antimony solute at the Σ9 (114)[1-10] coincidence-site-lattice symmetric tilt boundary in bcc molybdenum, 0.84 nm² per solute atom
functional: PBEsol
remark: only its sign in r2SCAN was checked against measurements
solute-induced change in the work of separation per solute atom in the Rice-Wang model, solute staying where cleavage leaves it (negative = embrittling): -1.57 eV

Ru substituting for Al at the coincidence interface of Al-terminated θ-CuAl2(001) with Ta-terminated WC-type TaN(0001), one solute atom per 1.08 nm², matched at 3:15 surface cells, rotated by 15°, TaN strained by 0.1% and -3.7%
functional: PBEsol
remark: the same calculation in r2SCAN missed its lab check; an idealized interface, with no sites tried inside the TaN; the conductor would break within itself first; the fracture surfaces are metastable
free-surface minus interface segregation energy per solute atom (Rice-Wang, negative = embrittling), with the solute on the CuAl2 fracture surface: -0.98 eV